Compound	Symmetry	Theory	Energy of formation [eV per atom]
AgLa$_2$Y	I$\bar{4}$m2	GGA-PBEsol	0.0